Computed values

compound, symmetry, functional, formation energy per atom [eV/atom]
Hf2UO6, C2/m, GGA-PBEsol, -3.44